Simulation summary

## SrIr2Ga2 (I4/mmm)
r2SCAN results
magnetization M: 0.00 μB per atom

## CaHo₃Ni₄B₁₆ (No. 129)
r2SCAN results
remark: 4f moments left out
magnetization M: 0.00 μB per atom